First-principles data

gaseous SiMe2(NC4H8) (name: dimethyl(pyrrolidino)silicon) was studied in ωB97M-V//ωB97X-D3(BJ), where its Si 3p component of the MO emptied upon vertical ionization equals 48 %, its N 2p component of the MO emptied upon vertical ionization equals 17 %, its Si 3s component of the MO emptied upon vertical ionization equals 13 %, its H 1s component of the MO emptied upon vertical ionization equals 9 %, its C 2p component of the MO emptied upon vertical ionization equals 6 % and its weight of the vertical-ionisation hole orbital outside the span of the occupied free-atom shells equals 5 %.
gaseous SiH2(OH2) (name: aquadihydridosilicon) was studied in ωB97M-V//ωB97X-D3(BJ), where its Si 3p component of the MO emptied upon vertical ionization equals 62 %, its Si 3s component of the MO emptied upon vertical ionization equals 24 %, its H 1s component of the MO emptied upon vertical ionization equals 12 % and its √⟨r²⟩ of the orbital emptied upon vertical ionization equals 1.6 Å.
gaseous SiH(OSiH3) (name: hydrido(siloxo)silicon) was studied in ωB97M-V//ωB97X-D3(BJ), where its Si 3p component of the MO emptied upon vertical ionization equals 47 %, its Si 3s component of the MO emptied upon vertical ionization equals 24 %, its H 1s component of the MO emptied upon vertical ionization equals 20 %, its O 2p component of the MO emptied upon vertical ionization equals 6 % and its √⟨r²⟩ of the orbital emptied upon vertical ionization equals 1.6 Å.
gaseous SiH2(PH3) (name: dihydrido(phosphine)silicon) was studied in ωB97M-V//ωB97X-D3(BJ), where its Si 3p component of the MO emptied upon vertical ionization equals 59 %, its Si 3s component of the MO emptied upon vertical ionization equals 24 %, its H 1s component of the MO emptied upon vertical ionization equals 12 % and its √⟨r²⟩ of the orbital emptied upon vertical ionization equals 1.7 Å.
gaseous SiPh(OMe) (name: methoxo(phenyl)silicon) was studied in ωB97M-V//ωB97X-D3(BJ), where its Si 3p component of the MO emptied upon vertical ionization equals 40 %, its Si 3s component of the MO emptied upon vertical ionization equals 26 %, its C 2p component of the MO emptied upon vertical ionization equals 16 %, its O 2p component of the MO emptied upon vertical ionization equals 9 % and its √⟨r²⟩ of the orbital emptied upon vertical ionization equals 1.8 Å.
gaseous SiH3 (name: silyl radical) was studied in ωB97M-V//ωB97X-D3(BJ), where its Si 3p component of the MO emptied upon vertical ionization equals 81 %, its Si 3s component of the MO emptied upon vertical ionization equals 9 %, its H 1s component of the MO emptied upon vertical ionization equals 7 % and its √⟨r²⟩ of the orbital emptied upon vertical ionization equals 1.5 Å.
gaseous Si(nBu)Cl2 (name: butyldichlorosilicon) was studied in ωB97M-V//ωB97X-D3(BJ), where its Si 3p component of the MO emptied upon vertical ionization equals 42 %, its Cl 3p component of the MO emptied upon vertical ionization equals 22 %, its Si 3s component of the MO emptied upon vertical ionization equals 18 %, its C 2p component of the MO emptied upon vertical ionization equals 9 %, its H 1s component of the MO emptied upon vertical ionization equals 4 % and its weight of the vertical-ionisation hole orbital outside the span of the occupied free-atom shells equals 5 %.
gaseous Si(OtBu)3 (name: tris(tert-butoxo)silicon) was studied in ωB97M-V//ωB97X-D3(BJ), where its Si 3p component of the MO emptied upon vertical ionization equals 30 %, its O 2p component of the MO emptied upon vertical ionization equals 28 %, its Si 3s component of the MO emptied upon vertical ionization equals 27 %, its C 2p component of the MO emptied upon vertical ionization equals 5 %, its weight of the vertical-ionisation hole orbital outside the span of the occupied free-atom shells equals 6 % and its √⟨r²⟩ of the orbital emptied upon vertical ionization equals 1.7 Å.
Within ωB97M-V//ωB97X-D3(BJ), gaseous Si(NH2)(OMe)2 (name: amidodimethoxosilicon) is found to have a Si 3p component of the MO emptied upon vertical ionization of 36 %, a Si 3s component of the MO emptied upon vertical ionization of 25 %, a N 2p component of the MO emptied upon vertical ionization of 15 %, an O 2p component of the MO emptied upon vertical ionization of 12 %, a C 2p component of the MO emptied upon vertical ionization of 4 % and a weight of the vertical-ionisation hole orbital outside the span of the occupied free-atom shells of 6 %.
Within ωB97M-V//ωB97X-D3(BJ), gaseous SiEtF2 (name: ethyldifluorosilicon) is found to have a Si 3p component of the MO emptied upon vertical ionization of 44 %, a Si 3s component of the MO emptied upon vertical ionization of 21 %, a C 2p component of the MO emptied upon vertical ionization of 14 %, a F 2p component of the MO emptied upon vertical ionization of 12 %, a weight of the vertical-ionisation hole orbital outside the span of the occupied free-atom shells of 5 % and a √⟨r²⟩ of the orbital emptied upon vertical ionization of 1.7 Å.
gaseous SiCl2(SMe) (name: dichloro(methanethiolato)silicon) was studied in ωB97M-V//ωB97X-D3(BJ), where its Si 3p component of the MO emptied upon vertical ionization equals 31 %, its Si 3s component of the MO emptied upon vertical ionization equals 22 %, its S 3p component of the MO emptied upon vertical ionization equals 21 %, its Cl 3p component of the MO emptied upon vertical ionization equals 21 %, its weight of the vertical-ionisation hole orbital outside the span of the occupied free-atom shells equals 5 % and its √⟨r²⟩ of the orbital emptied upon vertical ionization equals 2.0 Å.
Within ωB97M-V//ωB97X-D3(BJ), gaseous SiMe2(NCO) (name: (isocyanato)dimethylsilicon) is found to have a Si 3p component of the MO emptied upon vertical ionization of 56 %, a Si 3s component of the MO emptied upon vertical ionization of 14 %, a C 2p component of the MO emptied upon vertical ionization of 10 %, a H 1s component of the MO emptied upon vertical ionization of 7 %, a N 2p component of the MO emptied upon vertical ionization of 5 % and a √⟨r²⟩ of the orbital emptied upon vertical ionization of 1.9 Å.
gaseous SiCl2(OH) (name: dichloro(hydroxo)silicon) was studied in ωB97M-V//ωB97X-D3(BJ), where its Si 3p component of the MO emptied upon vertical ionization equals 30 %, its Si 3s component of the MO emptied upon vertical ionization equals 28 %, its Cl 3p component of the MO emptied upon vertical ionization equals 26 %, its O 2p component of the MO emptied upon vertical ionization equals 10 %, its weight of the vertical-ionisation hole orbital outside the span of the occupied free-atom shells equals 6 % and its √⟨r²⟩ of the orbital emptied upon vertical ionization equals 1.8 Å.
Within ωB97M-V//ωB97X-D3(BJ), gaseous SiI(NMe2)2 (name: bis(dimethylamido)iodosilicon) is found to have a Si 3p component of the MO emptied upon vertical ionization of 33 %, an I 5p component of the MO emptied upon vertical ionization of 19 %, a Si 3s component of the MO emptied upon vertical ionization of 18 %, a N 2p component of the MO emptied upon vertical ionization of 18 % and a √⟨r²⟩ of the orbital emptied upon vertical ionization of 2.1 Å.
Within ωB97M-V//ωB97X-D3(BJ), gaseous Si2H6 (name: disilane) is found to have a Si 3p component of the MO emptied upon vertical ionization of 69 %, a H 1s component of the MO emptied upon vertical ionization of 24 %, a weight of the vertical-ionisation hole orbital outside the span of the occupied free-atom shells of 6 % and a √⟨r²⟩ of the orbital emptied upon vertical ionization of 1.8 Å.
Within ωB97M-V//ωB97X-D3(BJ), gaseous SiMe2(OiPr) (name: isopropoxodimethylsilicon) is found to have a Si 3p component of the MO emptied upon vertical ionization of 52 %, a Si 3s component of the MO emptied upon vertical ionization of 15 %, an O 2p component of the MO emptied upon vertical ionization of 11 %, a C 2p component of the MO emptied upon vertical ionization of 8 %, a H 1s component of the MO emptied upon vertical ionization of 7 % and a weight of the vertical-ionisation hole orbital outside the span of the occupied free-atom shells of 5 %.
Within ωB97M-V//ωB97X-D3(BJ), gaseous Si(OH) (name: hydroxosilicon) is found to have a Si 3p component of the MO emptied upon vertical ionization of 92 %, an O 2p component of the MO emptied upon vertical ionization of 4 % and a √⟨r²⟩ of the orbital emptied upon vertical ionization of 1.7 Å.
gaseous SnMe3(SiMe3) (name: trimethyl(trimethylsilyl)tin) was studied in ωB97M-V//ωB97X-D3(BJ), where its Si 3p component of the MO emptied upon vertical ionization equals 29 %, its Sn 5p component of the MO emptied upon vertical ionization equals 28 %, its C 2p component of the MO emptied upon vertical ionization equals 24 %, its H 1s component of the MO emptied upon vertical ionization equals 10 % and its √⟨r²⟩ of the orbital emptied upon vertical ionization equals 2.2 Å.
gaseous SiH2(NCMe) (name: (acetonitrile)dihydridosilicon) was studied in ωB97M-V//ωB97X-D3(BJ), where its Si 3p component of the MO emptied upon vertical ionization equals 62 %, its Si 3s component of the MO emptied upon vertical ionization equals 22 %, its H 1s component of the MO emptied upon vertical ionization equals 10 %, its C 2p component of the MO emptied upon vertical ionization equals 5 % and its √⟨r²⟩ of the orbital emptied upon vertical ionization equals 1.7 Å.